SnZn3Se4 [#139]; PET-OMat-S (machine-learned potential) (remark: without LO-TO splitting); highest Γ-point phonon frequency 167 1/cm
Nb3W2 [#139]; PET-MAD-S 1.6 (machine-learned potential) (remark: without LO-TO splitting); highest Γ-point phonon frequency 207 1/cm